First-principles data

With PBEsol, we obtain for ordered Ba0.8Ca0.2Se (space group No. 166) (sheared by +2.25% between the [0001] and [1-100] axes) a strain-induced change in total energy of 1.752 meV/atom and a σ_shear of 0.762 GPa.
Calculations on Ag2ZnI4 (space group P-42m) with WC yield a volume per atom of 34.7 Å³/atom.
Calculations on SrAuAs (space group No. 63) with HSE06 yield a calculated bandgap energy of 0.00 eV.
Calculations on Sn5SSe3Te (space group I4mm) with SOGGA yield a volume per atom of 26.4 Å³/atom.
With PET-OMat-S (machine-learned potential), we obtain for TiNbNi2Zn2 (space group No. 164) (under uniaxial strain of -1% in the [1-100] direction) a strain-induced change in total energy of 0.850 meV/atom and an applied uniaxial stress (σ > 0 for tension) of -2.010 GPa.
Calculations on V4GaGe (space group No. 123) ((001) plane strained biaxially by -2%) with HSE06 yield a calculated bandgap energy of 0.00 eV.
Calculations on SrBi2S6 (space group P-31m) (+2% uniaxial strain along [1-100]) with LDA (VWN) yield a near-Fermi-level density of states (DOS, window half-width ≈ 0.2 eV) of 0.402 states/eV per atom.
Calculations on BaPtSe (space group No. 194) with r2SCAN yield a lowest optical phonon frequency at Γ (imaginary shown as negative) of 39.93 cm^-1.
With PBEsol, we obtain for Ta3NbW4 (space group Cmmm) a resistivity ρ at 300 K of 5.6 μΩ-cm.
With PBEsol, we obtain for ZnIn2S2Se2 (space group No. 5) an E_f of -0.60 eV atom⁻¹.
With PBEsol, we obtain for VRhGa (space group No. 107) an elastic stiffness coefficient c13 of 189.9 GPa, an elastic stiffness coefficient c33 of 218.3 GPa, an elastic stiffness coefficient c44 of 130.3 GPa, a free-carrier plasma energy averaged over all directions of 3.803 eV, a ħω_p,ab of 3.259 eV and a bare c-axis plasma frequency ωp,c of 4.706 eV.
Calculations on ZrNb2WP4 (space group No. 25) (using the TaNb2WP4 cell parameters) with PBEsol yield a resistivity ρ at 300 K of 43.4 μΩ-cm.
Calculations on Ca6ZrSe8 (space group No. 225) with HSE06 yield a calculated bandgap energy of 2.57 eV.
Calculations on Cs2K2ZnP2 (space group No. 166) with SOGGA yield a θD from elastic constants of 162.1 K.
Calculations on ScPdNi4 (space group No. 216) with HSE06 yield a lowest optical phonon frequency at Γ (imaginary shown as negative) of 133.6 cm^-1.
Calculations on Li2YBiTe4 (space group No. 10) with r2SCAN yield an E_f of -1.07 eV atom⁻¹.
Calculations on Sn2Cd3Se2Te3 (space group No. 160) with PBEsol yield a near-Fermi-level density of states (DOS, window half-width ≈ 0.2 eV) of 0.184 states/eV per atom.
Calculations on RuCuAl2 (space group Fm-3m) with r2SCAN (remark: without LO-TO splitting) yield a top zone-centre optical mode of 328 cm^-1.
Calculations on Mg2Hf3GeO10 (space group No. 8) with PBEsol yield an electron band mass of 0.62 mₑ.
Calculations on Ru2PtNi (space group No. 65) (+2.4% biaxial strain in (100), no Poisson relaxation) with PBEsol yield a calculated bandgap energy of 0.00 eV.
Calculations on LaCo2In2B (space group No. 123) with PET-OMat-S (machine-learned potential) yield an E_f of -0.20 eV atom⁻¹.
With PET-OMat-S (machine-learned potential), we obtain for WPt2Cu (space group P4/mmm) a volume per atom of 14.7 Å³/atom.
Calculations on CsRbK2O4 (space group No. 5) with SCAN+rVV10 yield a ΔH_mix relative to CsKO2 (C2/c) and RbKO2 (C2/c) of 2.044 meV/atom.
With HSE06+D3(BJ), we obtain for CdI2-type hafnium disulfide (+1.5% biaxial strain in (0001), no Poisson relaxation) a calculated minimum direct band gap of 2.619 eV, a strain-induced change in total energy of 5.124 meV/atom and a mean biaxial stress (tension positive) of 2.723 GPa.
With PBEsol, we obtain for Hf2TaNbC4 (space group No. 25) a calculated density of 12.20 g/cc, a mean nearest-neighbour (NN) spacing of 2.240 angstrom, a length of lattice vector a of 3.190 angstrom, a b lattice parameter of 4.528 angstrom, a cell length c of 6.395 angstrom and a Hf-site bond length averaged over the 6 nearest neighbours of 2.277 angstrom.
With DD-r2SCANH, we obtain for NaCuC2 (space group No. 123) a calculated bandgap energy of 2.57 eV.
With GFN1-xTB (tight binding), we obtain for Ga5AlAs6 (space group No. 157) a volume per atom of 23.6 Å³/atom.
With PBEsol, we obtain for Pb6SiO8 (space group F-43m) an electron band mass of 0.44 mₑ.
Calculations on Au2GeSSe2 (space group No. 44) with AM05 yield a near-Fermi-level density of states (DOS, window half-width ≈ 0.2 eV) of 0.396 states/eV per atom.
Calculations on delafossite PdCoO2 (space group No. 166) (under uniaxial strain of +1% in the [0001] direction) with r2SCAN yield an applied uniaxial stress (σ > 0 for tension) of 5.038 GPa.
With r2SCAN, we obtain for YCuOSe (space group No. 129) (under an applied pressure of 7.5 GPa) a static dielectric constant κ of 15.1.
With PBEsol, we obtain for ZrSi2N4 (space group No. 160) (using the ZrGe2N4 cell parameters) a calculated minimum direct band gap of 1.702 eV.